{"formula": "rhombohedral Sr2CaLaNi8", "sg": "R3m", "xc": "BEEF-vdW", "electronic density of states near the Fermi level (within about 0.4 eV) [states/eV per atom]": 0.755}